Within r2SCAN+rVV10, Ca3SbP [Pnma, no. 62] (for T = 600 K) is found to have a frequency at 50% cumulative lattice thermal conductivity for 100 nm grains of 128 1/cm and a frequency at 90% cumulative lattice thermal conductivity for 100 nm grains of 246 1/cm.
AgIn2SbTe2 [Cmc2_1, no. 36] was studied in r2SCAN+rVV10 and r2SCAN (remark: signs depend on the cell's orientation), where its piezoelectric modulus e15 equals -0.04 C/m², its piezoelectric modulus e24 equals 0.09 C/m², its piezoelectric modulus e31 equals -0.12 C/m², its piezoelectric modulus e32 equals -0.11 C/m² and its piezoelectric modulus e33 equals -0.18 C/m².